First-principles data

Q: What does RPBE on r2SCAN geometries give for Rh substituting for Hf in amorphous Hf41Si11N48 (mean over sites) (remark: not checked against measurements; a learned potential made the glass; some hops don't start from their lowest state; only 1 site gave a value; sites were chosen for an easy hop of the host's atom)?
A: The solute–vacancy binding energy for an adjacent Hf vacancy (positive = attraction) is -0.32 eV and the excess activation energy of vacancy-mediated hopping over Hf's own (hop barrier difference less vacancy binding) is -0.72 eV.

Q: What does r2SCAN meta-GGA give for Si substituting for Hf in amorphous Hf41Si11N48 (mean over sites) (remark: not checked against measurements; a learned potential made the glass; some hops don't start from their lowest state; only 2 sites gave a value; sites were chosen for an easy hop of the host's atom)?
A: The solute–vacancy binding energy for an adjacent Hf vacancy (positive = attraction) is -0.01 eV and the excess activation energy of vacancy-mediated hopping over Hf's own (hop barrier difference less vacancy binding) is -0.87 eV.